A (001)-oriented surface of zirconium aluminum nitride Zr₂AlN₃ (I4/mmm, no. 139) (13.3 Å film) was studied in revPBE, where its work function Φ equals 0.66 eV.

The (110) surface of MgIn (P4/mmm) (6.9 Å film) was studied in DFT-PBE, where its work function Φ equals 3.85 eV.